Calculated properties

(010) Ag3SbS4 surface (Pmn21) by DFT (r2SCAN) → surface energy 0.17 J/m²
(110) Ag2C3Se3 surface (P-1) by DFT (r2SCAN) → surface energy 0.16 J/m²
(10-11) CrSi2-type TaGe2 surface by DFT (PBEsol) → surface energy 1.64 J/m²
(116) TmCu2Ge2 surface (I4/mmm) by DFT (r2SCAN) → surface energy 1.21 J/m²
(131) Bi3SnS6 surface (Cmc21) by r²SCAN+rVV10 → surface energy 0.39 J/m²
(211) Pr2HgSi2 surface (P4/mbm) by DFT (r2SCAN) → surface energy 1.00 J/m²
(010) Sb2TeS5 surface (Cmcm) by r²SCAN+D4 (remark: perhaps lowered by a distortion) → surface energy 0.13 J/m²
(130) CuIrO4 surface (Cmmm) by DFT (r2SCAN) → surface energy 0.91 J/m²
(211) chalcopyrite CuAlSe2 surface by DFT (r2SCAN) → surface energy 0.57 J/m²
(112) CaZn2Si2 surface (I4/mmm) by r²SCAN+rVV10 → surface energy 0.93 J/m²
KHo2CuSe4 (Cmcm), (011) surface by r²SCAN+rVV10 → surface energy 0.70 J/m²
(111) HfZrO4 surface (P21) by r²SCAN+rVV10 → surface energy 1.62 J/m²
La3Pd3Al (Cmcm), (041) surface by DFT (r2SCAN) → surface energy 1.01 J/m²
(10-10) Zr6NiSn2 surface (P-62m), spin polarisation off by DFT (r2SCAN) → surface energy 1.78 J/m²
Zr9C4O2 (C2/m), (10-2) surface by DFT (r2SCAN) → surface energy 1.66 J/m²
(100) Y4Si3 surface (I-43d) by DFT (r2SCAN) → surface energy 1.29 J/m²
(01-18) Ca3YTe4 surface (R-3m) by r²SCAN+rVV10 → surface energy 0.49 J/m²
La3Ni4Al7 (C2/m), (10-1) surface, another cut, no spin by r²SCAN+rVV10 → surface energy 1.38 J/m²
ZrVGe (P4/nmm), (111) surface by DFT (r2SCAN) → surface energy 1.97 J/m²
(112) Ti6Ga2N surface (P4/mmm) by DFT (r2SCAN) → surface energy 2.00 J/m²
MgZn3Te4 (I-42m), (103) surface by DFT (r2SCAN) → surface energy 0.45 J/m²
KCdCl3 (Pnma), (110) surface by r²SCAN+rVV10 → surface energy 0.36 J/m²
(301) Ti2AgBe2 surface (P4/mbm) by DFT (r2SCAN) → surface energy 2.37 J/m²
(001) NaLiBi surface (Pmmn) by r²SCAN+rVV10 → surface energy 0.38 J/m²
(001) FeNiSb4 surface (P2/m) by DFT (r2SCAN) → surface energy 0.89 J/m²
(311) Pt2Cd surface (Fd-3m) by r²SCAN+rVV10 → surface energy 1.45 J/m²
Mg2Ir3Si (R-3m), (10-11) surface by DFT (r2SCAN) → surface energy 1.76 J/m²
(211) Pt2In2O7 surface (Fd-3m) by DFT (r2SCAN) (remark: may be polar) → surface energy 2.11 J/m²
(20-1) La3Pt8Ga3 surface (C2/m) by r²SCAN+rVV10 → surface energy 1.40 J/m²
(110) Zr4MnCu surface (P4/mcc) by DFT (r2SCAN) → surface energy 1.87 J/m²
(10-12) Cr2AlC MAX phase surface (P63/mmc), spin polarisation off by DFT-LDA → surface energy 2.78 J/m²
(102) defect chalcopyrite HgGa2S4 surface by DFT (r2SCAN) → surface energy 0.52 J/m²